Simulation summary

The reaction Si-O + H2 → Si-H + H-O of one molecule with one Si-O bond in SiO2 (amorphous, densified) (one 1.63 Å bond taken as typical, in a 131° Si–O–Si linkage with 4 O on the attacked Si and 2 Si on the leaving-group O, on reaching the transition state) was studied in r2SCAN+rVV10 (remark: the glass is a bond-switching model; a higher saddle may lie on the way), where its imaginary-mode wavenumber with the rest of the host held rigid equals 1049 cm-1, its r(Si_attacked–O_leaving) equals 1.80 angstrom, its Si–H distance (attacked atom to the molecule's attacking atom) equals 1.63 angstrom, its interatomic distance between the reacting molecule's attacking H and the migrating H equals 1.19 angstrom and its distance of the transferred hydrogen atom from the leaving oxygen atom equals 1.10 angstrom.